crystal & space group & system & functional & remark & result \\
\hline
hexagonal La2O3 & P-3m1 & Hf on La's site next to Sr on La's site, in its lowest form at each charge & DD-r2SCAN & unreliable, as a carrier is only weakly bound; depends on the cell's size; not checked against measurements & rate of change of the formation energy with equibiaxial tensile strain in (001), charge -2, Fermi level at the top of the valence band -18 meV/%; minimum ∂E$_{form}$/∂ε over orientations, uniaxial tension along [100] with lateral relaxation, charge state -2, Fermi level at E$_v$ -12 meV/%; formation energy change per unit tensile strain under [100] uniaxial stress, highest value over orientations, q = -2, E$_F$ at the valence band maximum 6 meV/% \\
monoclinic hafnia & P2$_1$/c, #14 & Al$_{\mathrm{Hf}}$-Cu$_{\mathrm{i}}$, charge -1, spin 1/2, about C1 symmetry, nucleus: Al with 5 O at 1.84 to 2.00 Å and 1 Cu at 2.53 Å, part of the defect, 2.53 Å from the atom with the most spin & DFT-HSE06 & this charge is never the stable one & ²⁷Al quadrupolar coupling constant 6.84 MHz; quadrupole asymmetry parameter 0.29; integrated spin magnetization in the atom's Voronoi volume 0.000 electrons \\
amorphous GeS2 & - & reaction S-S + HCl → S-Cl + H-S of one molecule with one S-S bond, mean over 3 typical bonds & r2SCAN on r2SCAN+rVV10 geometries & the same calculation in r2SCAN+rVV10 missed its lab check on reaction energies; a learned potential made the glass; many such bonds gave no path & ΔE$_r$ with respect to the isolated gas molecule and the empty glass host (exothermic if < 0) 0.75 eV \\
gas-phase protolysis Rh(MeCp)(chd) + HI → Rh(chd)I + MeCpH & - & MeCpH: 1-methylcyclopentadiene, chd: 1,3-cyclohexadiene & PBE0-D3(BJ)//ωB97X-D3(BJ) & the same calculation in ωB97M-V missed its lab check on activation energies; the saddle lies below the separated products & enthalpy of the singlet transition state relative to the separated reactants at 298 K 32.7 kJ/mol \\
beta-Ga2O3 & C2/m & Mg on Ga's site next to Zn on Ga's site, in its lowest form at each charge & DFT-r2SCAN & the spin is unsure; not checked against measurements & relaxation volume of the defect with charge 0 7.0 Å3 \\
tetragonal zirconium silicate (ZrSiO$_4$) & I4$_1$/amd, #141 & Mo$_{\mathrm{i}}$ & DFT-r2SCAN & - & Bader charge on Mo for defect charge state q = +6 2.80 e; Bader charge on Mo for defect charge state q = +5 2.51 e; Bader charge on Mo for defect charge state q = +3 1.85 e; Bader charge on Mo for defect charge state q = +2 1.51 e; Bader charge on Mo for defect charge state q = +1 1.15 e; Bader charge on Mo for defect charge state q = 0 0.75 e \\
the aqueous cleavage of the Si-N bond of Si(CH3)(NH2)2-NHSiH3 (a cluster model of SiCN) by H2PO4⁻ & - & 3 further explicit waters, etchant at 1 mol/L, associative path & LC-ωPBE-D3(BJ)/SMD//B3LYP-D4 & this method missed its lab check & ΔG of the product complex vs. separated reactants (25 °C) -63.6 kJ/mol \\
gaseous H2Se & - & name: hydrogen selenide & binary-encounter-Bethe (BEB) theory on G0W0 levels//ωB97X-D3(BJ) & not checked against measurements & E(σ$_{max}$) for electron-impact ionization 58 eV \\
cleavage by HF with HCl of the Si–O bond of Si(NH$_2$)$_2$(OH)–OSiH$_3$, a silicon oxynitride cluster, in aqueous medium & - & associative mechanism, 3 additional explicit waters, preformed etchant complex at 1 mol/L & ωB97M-V/SMD//B3LYP-D4 & this method missed its lab check; the change with temperature is unreliable; probably overstates the barrier, as another protonated group would leave first; another path, with a much lower barrier, may be taken instead & largest free energy barrier at 80 °C measured from the reactants or any preceding minimum 29.6 kJ/mol; log10 of the per-bond transition state theory rate in s⁻¹ at 80 °C with 1 M preformed etchant complex 8.5 \\
monoclinic Al$_7$BN$_8$ & Cm, #8 & Pd$_{\mathrm{B}}$, ordered phase of the alloy & r2SCAN with HSE06 band edges & less sure for a partly filled d or f shell; a charge may not be stable; the host's gap may be too narrow & double donor level (+2/+1) above E$_v$ 0.29 eV; double donor level (+2/+1) below E$_c$ 4.79 eV \\
YAl & Cmcm & randomly placed Al atoms on Y sites, 6.2 per 100 lattice sites, or 12% of the Y sites & r2SCAN on PBEsol geometries & even the perfect host changes shape in PBEsol, so it may not keep this structure; the lattice partly rebuilt itself on relaxing; a cell changed shape, which a film might not allow & g(E$_F$), electronic density of states per atom at the Fermi level 0.75 states/(eV atom) \\
Ge(100)-(2×1), with one Cl on each dimer atom & - & one impact of a neutral 25 eV Ar atom, incident along the normal, on a line that passes 0.71 Å from Ge 2.6 Å below the top and 1.29 Å from Ge 4.0 Å below the top, slab at 0 K, depths below the host's highest atom, negative above it & r2SCAN molecular dynamics & one trajectory, not a mean & potential energy change at 37.6 fs 0.89 eV; potential energy change at 43.7 fs 1.70 eV; potential energy change at 61.6 fs 17.67 eV; potential energy change at 120.4 fs 10.77 eV; potential energy change at 174.4 fs 15.98 eV; potential energy change at 228.4 fs 16.48 eV \\
gas-phase protolysis Ti(N(CH3)2)4 + (CH3)2NNH2 → Ti(CH3N(CH3)NH)(N(CH3)2)3 + HN(CH3)2 & - & - & ωB97X-D3(BJ) & - & ΔS$_{rxn}$ at 298 K and 1 bar -13.0 J/(mol K); zero-point vibrational energy contribution to the heat of reaction 1.2 kJ/mol \\
gas-phase ion-pair formation e⁻ + MnEt(CO)4 → MnEt(CO)3⁻ + CO⁺ + e⁻ & - & - & PBE0-D3(BJ)//ωB97X-D3(BJ) & not checked against measurements; the double hybrid and the other functionals disagree & thermochemical threshold E$_{th}$(0 K) 13.89 eV \\
Ag(CH$_2$N$_5$)$_2$⁻ (aq) & - & linear, singlet, ligand bound by 2 ring N; ligand, in any protonation state: 5-aminotetrazolate & ωB97M-V/SMD//B3LYP-D4 with no outer waters & - & IAO net charge q(Ag) 0.63 e; mean intrinsic atomic orbital charge per 5-aminotetrazolate ligand -0.81 e; IAO partial charge of the most positively charged hydrogen atom 0.336 e \\
amorphous Ga-Zn-O with Ga:Zn = 1:5 & - & Zn atom (bonded to 4 O; 2.63 Å from the defect) at an O vacancy with one H 2.3 Å away (charge -1; as H on metal; the missing O was bonded to 1 Ga and 3 Zn; the metals nearest to the vacant site are Zn at 1.3 Å, Ga at 1.5 Å, Zn at 2.0 Å, Zn at 2.4 Å and Zn at 3.5 Å) & DFT-r2SCAN & such values missed their lab check; a learned potential made the glass; metals trap two of the electrons, and in HSE06 such forms are almost never as stable as charge +1; the sign means little, as η is near 1 & ⁶⁷Zn quadrupole coupling constant (C_Q) -17.0 MHz; η (EFG) 0.90 \\
Zn-site Hf near the a-HfO$_2$/a-InGaZn$_4$O$_7$ interface & - & 0.2 Å from interface 1 in a-HfO$_2$, coordinated by 4 O & DFT-r2SCAN & one site in one model; shallow levels aren't counted & lowest-formation-energy charge state across the whole amorphous InGaZn$_4$O$_7$ band gap 2 e \\
initially bare 4H-SiC(11-20) after adsorption of 0.9 S per nm² & - & reaction 1/2 S2(g) → S(surface), 1.07 nm² slab cell & rev-vdW-DF2//r2SCAN+rVV10 & r2SCAN+rVV10 missed its lab check on metals & cumulative average reaction energy up to this coverage, starting from zero -2.19 eV \\
anatase titanium dioxide & - & Co$_{\mathrm{Ti}}$, charge state +1, S = 1, approximately Cs symmetry & DFT-HSE06 & a lower, rearranged state exists & total spin population on the Co atoms 0.95 electrons; total spin population on the O atoms 1.08 electrons; total spin population on the Ti atoms -0.02 electrons \\
amorphous InGaZnO_x (In/Ga/Zn molar ratio 4/2/3) & - & O atom (bonded to 2 In and 1 Ga; 3.09 Å from the defect) at an O vacancy holding one H (charge -1; as H on metal; the missing O was bonded to 2 In and 1 Ga; nearest metals In at 1.8 Å, In at 1.8 Å, Ga at 2.1 Å, In at 3.1 Å and Ga at 3.2 Å) & DFT-r2SCAN & not checked against measurements; a learned potential made the glass; it may ionize in a larger cell; metals trap two of the electrons, and in HSE06 such forms are almost never as stable as charge +1; without the cell's charged background, about 0.2 eV higher per unit of positive charge; with the core hole its sign may differ & initial-state contribution to the O 1s binding energy shift from the average over O atoms in the defect-free film 0.24 eV; O 1s binding energy shift in the initial-state approximation, relative to the same atom without the defect 0.18 eV \\
cyclo[CCCHCHCHCH]* → cyclo[CCCCHCHCH]* + H* step on C54-TiSi$_2$(131) (Si/Ti termination, axes a < b < c) & - & - & harmonic transition-state theory on rev-vdW-DF2 & this method missed its lab check on barriers & log10 of the forward rate constant in s⁻¹ at 200 °C 1.4; log10 of the forward rate constant in s⁻¹ at 300 °C 3.5; log10 of the forward rate constant in s⁻¹ at 400 °C 5.0; log10 k$_b$ (s⁻¹ per site, unit coverages) at 300 °C 7.5 \\
the reaction Ir(MeCp)(cod)* → Ir(cod)* + (MeCp)* on Ir(211) precovered with 7.7 O per nm² & - & 1.82 nm² cell, cod: 1,5-cyclooctadiene & rev-vdW-DF2 & this method missed its lab check on clean surfaces' barriers; an adsorbed state may be short-lived & E$_a$ from the adsorbed reactant 0.25 eV \\
Nb substituting for Al at the Σ5 (310)[001] symmetric tilt grain boundary in CsCl-type RhAl & - & one solute atom per 0.84 nm² & DFT-r2SCAN & not checked against measurements & minimum segregation energy over all sites, relative to a substitutional site in bulk RhAl (negative if bound) -1.13 eV \\
cubic zirconium nitride (ZrN) & Fm-3m, #225 & oxygen trapped by the zirconium vacancy & RPBE on rescaled r2SCAN geometries & not checked against measurements; a site further from the vacancy may bind it more & log10 of the vacancy concentration per host atom required to trap 50% of the O at 100 °C -3.0; log10 of the vacancy concentration per host atom required to trap 50% of the O at 400 °C -2.1; log10 of the vacancy concentration per host atom required to trap 50% of the O at 800 °C -1.8 \\
polar orthorhombic (Pca21) Hf$_{0.5}$Zr$_{0.5}$O$_2$ with La on 12.5% of the cation sites and Mo on 6.25% of the cation sites & - & zero stress, single Hf$_{13}$Zr$_{13}$La$_4$Mo$_2$O$_{64}$ SQS, homogeneous polarization switching via the tetragonal phase & HSE06 on r2SCAN+rVV10 geometries & - & computed band gap E$_g$ (at the transition state) 3.28 eV \\
all-amorphous SiO$_2$-on-InGaZnO$_4$ stack & - & Zn atom (bonded to 3 O at 1.90 to 2.07 Å and 1 N at 2.00 Å; bonded to the added N; 1.1 Å into the amorphous InGaZnO4 from the interface) at an O vacancy with added N (charge -1; at the interface) in a stack & r2SCAN ΔSCF on HSE06 geometries & atoms' shifts narrowly missed their lab check; one small model of the interface; includes a wider rearrangement of the stack & Zn 2p BE shift (reference: mean peak position inside the amorphous InGaZnO$_4$, defect absent) -0.44 eV \\
amorphous InGaZnO_x (In/Ga/Zn molar ratio 4/1/1) & - & In atom (bonded to 6 O and 1 H; to 6 O without the defect; 2.35 Å from the defect) at interstitial H (charge -1; as H on metal; nearest metals Zn at 1.6 Å, In at 2.4 Å, Ga at 2.9 Å, In at 3.0 Å and In at 3.0 Å) & DFT-r2SCAN & not checked against measurements; a learned potential made the glass; usually not the lowest form at this charge; without the cell's charged background, about 0.2 eV higher per unit of positive charge; with the core hole its sign may differ & initial-state contribution to the In 1s binding energy shift from the average over In atoms in the defect-free film -0.18 eV; In 1s binding energy shift in the initial-state approximation, relative to the same atom without the defect -0.17 eV \\
layered hexagonal (held flat) AlN with Zn on 8.33% of the cation sites and Zr on 8.33% of the cation sites & - & clamped to the wurtzite phase's (0001) plane at 0% biaxial strain, one quasi-random Al40Zn4Zr4N48 cell & HSE06 on r2SCAN+rVV10 geometries & not checked against measurements & valence-band edge referenced to that of the wurtzite film, with anion-site alignment 0.97 eV; conduction band offset (this phase's CBM minus the wurtzite film's, aligned on the anions) 0.35 eV \\
the reaction Rh(hfac)(CO)2* → Rh(CF3C(O)CC(CF3)O)(CO)2* + H* on Rh(111) precovered with 10.2 Si per nm² & - & 1.57 nm² cell, hfac: hexafluoroacetylacetonate & harmonic transition-state theory on rev-vdW-DF2 & this method missed its lab check on clean surfaces' barriers; the surface itself rearranges; the barrier may be too high, as the path starts above the reactants' lowest state; may be too fast, as any rise to the separated fragments isn't counted & log10 of the forward rate constant in s⁻¹ at 200 °C 7.0; log10 of the forward rate constant in s⁻¹ at 300 °C 8.1; log10 of the forward rate constant in s⁻¹ at 400 °C 8.8 \\
cubic yttria & - & Hf$_{\mathrm{Y}}$-Si$_{\mathrm{Y}}$, charge 0, on the Y site with 6 O at 2.25 to 2.33 Å, atom: Si with 3 O at 1.70 to 1.71 Å and 3 Y at 2.91 to 3.02 Å, part of the defect & r2SCAN ΔSCF & such values missed their lab check; the frozen core may make Si's shifts 10 to 20% too large & Si 2p core-level binding energy shift relative to substitutional Si on the Y site in charge state +1 -1.72 eV; initial-state component of the Si 2p XPS chemical shift, referenced to silicon substituting for yttrium in the +1 charge state -1.21 eV; core-hole screening contribution to the Si 2p binding-energy shift with respect to substitutional Si_Y with charge +1 -0.51 eV \\
a-InGaZnO$_4$ (low density, 4.75 g/cc) & - & O atom (neighbours Ga at 1.84 Å (which has 4 O), In at 2.12 Å (3 O), Zn at 2.13 Å (4 O), In at 2.21 Å (6 O); 3.18 Å from the defect) at an O vacancy holding one H (charge -1; as H on metal; the missing O was bonded to 3 In; nearest metals In at 1.7 Å, In at 1.7 Å, In at 2.2 Å, Zn at 3.1 Å and Zn at 3.3 Å) & LAK on r2SCAN geometries & such values missed their lab check; a learned potential made the glass; it may ionize in a larger cell; metals trap two of the electrons, and in HSE06 such forms are almost never as stable as charge +1 & ¹⁷O NMR quadrupolar coupling parameter C_Q -1.40 MHz; η (EFG) 0.10 \\
SiH$_2$Cl$_2$* → SiHCl$_2$* + H* on Ni/Si-terminated NiSi(111) with 1.9 Me-amd per nm² & - & 1.54 nm² cell, Me-amd: N,N'-dimethylacetamidinate & RPBE//rev-vdW-DF2 & not checked against measurements; an adsorbed state may be short-lived; the layer rearranges into a higher form than its reference, and a lower one may exist; the search may have missed a lower arrangement of the layer & ΔE$_{rxn}$ (species adsorbed separately) -1.34 eV \\